{"formula": "dried a-SiO2 with strained, exposed Si sites and 1.4 free OH/nm²", "case": "RuO4 adsorbed, 1.45 nm² cell, gas at 10 Pa", "xc": "transition-state theory on optB88-vdW//r²SCAN+rVV10", "remark": "not checked against measurements; one patch of a glass that a learned potential made; the slab has a lower form", "base-10 logarithm of the equilibrium fractional coverage of the intact adsorbate at 250 °C, without reactions": -5.7}
{"formula": "a-Si3N4 with 4.3 NH2/nm² and 4.3 NH/nm²", "case": "WCl5 adsorbed, 1.16 nm² cell, gas at 10 Pa", "xc": "transition-state theory on HSE06-D3(BJ)//r²SCAN+rVV10", "remark": "not checked against measurements; includes a surface proton's move; one patch of a glass that a learned potential made; the slab has a lower form", "base-10 logarithm of the equilibrium fractional coverage of the intact adsorbate at 250 °C, without reactions": 0.0}
{"formula": "amorphous Al2O3 with 7.2 OH per nm²", "case": "Mo(CO)6 adsorbed on a full inhibitor layer of butylamine (bound by BuNH2 + OH* → C4H10N* + H2O; 3.6 per nm²), 1.11 nm² cell, gas at 10 Pa", "xc": "transition-state theory on ωB97M-V//r²SCAN+rVV10", "remark": "not checked against measurements; one patch of a glass that a learned potential made; the slab has a lower form; with estimated vibrations", "base-10 logarithm of the equilibrium fractional coverage of the intact adsorbate at 250 °C, without reactions": -7.3}
{"formula": "pristine W(110)", "case": "tricarbonyl(trimethylenemethane)ruthenium adsorbed on a full inhibitor layer of (dimethylamino)trimethylsilane (bound by SiMe3(NMe2) → SiC5H14N* + ½ H2; 2.0 per nm²), less one molecule per cell,, 1.48 nm² cell, gas at 10 Pa", "xc": "transition-state theory on rev-vdW-DF2//r²SCAN+rVV10", "remark": "not checked against measurements; with estimated vibrations", "base-10 logarithm of the equilibrium fractional coverage of the intact adsorbate at 250 °C, without reactions": 0.0}